TM gives Ag1 Au1 Pt6 in P4/mmm, #123 (superlattice period 1 + 1) a density of states within about 0.4 eV of the Fermi energy of 0.951 states/eV per atom. HSE06 hybrid DFT predicts that Cu1 Pd1 Se4 in P2/m, #10 has a density of states within about 0.4 eV of the Fermi energy of 0.307 states/eV per atom. DFT (PBEsol) gives Ca1 Nb2 O6 Sr1 in P4/mmm, #123 (superlattice period 2 + 2) a density of states within about 0.4 eV of the Fermi energy of 0.244 states/eV per atom. DFT-LDA gives Re2 S2 Se1 Te1 in P3m1, #156 a density of states within about 0.4 eV of the Fermi energy of 0.815 states/eV per atom. r2SCAN meta-GGA gives Ni1 Rh1 Y2 in Pmma, #51 (superlattice period 1 + 1) a density of states within about 0.4 eV of the Fermi energy of 0.502 states/eV per atom. DFT-LDA gives In1 Sn1 in P4/mmm, #123 (superlattice period 3 + 3) a density of states within about 0.4 eV of the Fermi energy of 0.483 states/eV per atom. WC predicts that Hf1 Si4 Ti1 Zr2 in Pm, #6 (superlattice period 1 + 1) has a density of states within about 0.4 eV of the Fermi energy of 0.347 states/eV per atom. mBEEF predicts that MnSeS in P-3m1 (4 + 4 superlattice) has a density of states within about 0.4 eV of the Fermi energy of 0.219 states/eV per atom, a spin polarisation in the vicinity of the Fermi level of 67.64 % and a maximum site-projected spin moment of 3.366 Bohr magnetons. BEEF-vdW predicts that ZrPdPtSi2 in I-4m2 has a density of states within about 0.4 eV of the Fermi energy of 0.541 states/eV per atom. HSE06 hybrid DFT gives Co1 Fe1 Ga2 Ir2 Mn2 in P-4m2, #115 (remark: doubtful: the cell's symmetry or starting geometry may have kept it from a lower structure) a density of states within about 0.4 eV of the Fermi energy of 0.324 states/eV per atom and a spin polarisation in the vicinity of the Fermi level of -13.80 %. rev-vdW-DF2 predicts that NbWS4 in R-3m (1 + 1 superlattice) has a density of states within about 0.4 eV of the Fermi energy of 0.449 states/eV per atom. DFT-LDA predicts that As2 Cu3 Y1 in P-3m1, #164 has a density of states within about 0.4 eV of the Fermi energy of 0.121 states/eV per atom. r2SCAN meta-GGA predicts that C2 Mg2 Mo2 Ti1 Zr1 in P3m1, #156 (superlattice period 2 + 2) has a density of states within about 0.4 eV of the Fermi energy of 0.653 states/eV per atom. r2SCAN meta-GGA predicts that HfScGa4 in Pmmm (1 + 1 superlattice) has a density of states within about 0.4 eV of the Fermi energy of 0.293 states/eV per atom. HSE12s gives Al1 Ni1 Pd1 in P4/nbm, #125 (superlattice period 2 + 2) a density of states within about 0.4 eV of the Fermi energy of 0.315 states/eV per atom. r2SCAN meta-GGA gives Ca1 Ga8 La2 Mg1 in P-4m2, #115 (superlattice period 1 + 1) a density of states within about 0.4 eV of the Fermi energy of 0.521 states/eV per atom. PBEsol+SOC gives B1 C1 W1 in P2/m, #10 (superlattice period 1 + 1) a density of states within about 0.4 eV of the Fermi energy of 0.310 states/eV per atom. r2SCAN meta-GGA predicts that Ca4CdSnPb in R3m (1 + 1 superlattice) has a density of states within about 0.4 eV of the Fermi energy of 0.219 states/eV per atom. HSE06 hybrid DFT predicts that Ag1 Al2 Au1 in Pm, #6 (superlattice period 1 + 1) has a density of states within about 0.4 eV of the Fermi energy of 0.191 states/eV per atom. optB88-vdW gives half-Heusler YbPtSb a density of states within about 0.4 eV of the Fermi energy of 0.680 states/eV per atom. MS2 gives Al2 Co3 Ga2 Mn1 in P4mm, #99 (superlattice period 2 + 2) a density of states within about 0.4 eV of the Fermi energy of 0.374 states/eV per atom, a spin polarisation in the vicinity of the Fermi level of 7.98 % and a maximum site-projected spin moment of 2.292 Bohr magnetons. r²SCAN+rVV10 gives L12 TiZn3 in Pm-3m, #221 a density of states within about 0.4 eV of the Fermi energy of 0.691 states/eV per atom. r2SCAN meta-GGA gives B2 Ir3 Pu1 in P6/mmm, #191 a density of states within about 0.4 eV of the Fermi energy of 0.524 states/eV per atom, a spin polarisation in the vicinity of the Fermi level of 68.89 % and a maximum site-projected spin moment of 5.291 Bohr magnetons. SCAN gives C6 Mo1 Si3 V1 W1 in P3m1, #156 (superlattice period 1 + 1) a density of states within about 0.4 eV of the Fermi energy of 0.405 states/eV per atom. r2SCAN meta-GGA predicts that C1 Ga2 Ge1 Ti4 in P-6m2, #187 (superlattice period 2 + 2) has a density of states within about 0.4 eV of the Fermi energy of 0.611 states/eV per atom. DFT (PBEsol) predicts that Bi1 Hf3 In1 Mn1 Zr3 in P-6, #174 (superlattice period 1 + 1) has a density of states within about 0.4 eV of the Fermi energy of 0.966 states/eV per atom. DFT (PBEsol) gives Ca1 In2 Mg4 O2 Sr1 in P4/mmm, #123 (superlattice period 2 + 2) a density of states within about 0.4 eV of the Fermi energy of 0.347 states/eV per atom. Measurements on Co1 Ni1 (Fm-3m) find an ordered moment of 1.8 μB (for Co, neutron diffraction). DFT-LDA gives Co1 Ni1 in P4/nmm, #129 (superlattice period 2 + 2) a density of states within about 0.4 eV of the Fermi energy of 1.278 states/eV per atom, a spin polarisation in the vicinity of the Fermi level of -43.57 % and a maximum site-projected spin moment of 1.516 Bohr magnetons. HSE06 hybrid DFT gives Ba1 Cu6 Si2 Sr1 in P-4m2, #115 (superlattice period 1 + 1) a density of states within about 0.4 eV of the Fermi energy of 0.356 states/eV per atom. r²SCAN+SOC gives C1 Nb1 Ti1 in P3m1, #156 (superlattice period 1 + 1) a density of states within about 0.4 eV of the Fermi energy of 0.745 states/eV per atom. OFR2 gives Ba1 Ca1 Mg1 Sr1 in P4mm, #99 (superlattice period 1 + 1) a density of states within about 0.4 eV of the Fermi energy of 1.141 states/eV per atom. DFT-LDA predicts that Pt1 Rh2 Ti4 in R-3m, #166 has a density of states within about 0.4 eV of the Fermi energy of 1.196 states/eV per atom.